Calculated properties

Q: What does SevenNet-l3i5 (machine-learned potential) give for SnSi2GeO8 (P-4m2) (2 + 2 superlattice)?
A: The atomic volume is 20.9 Å3/atom.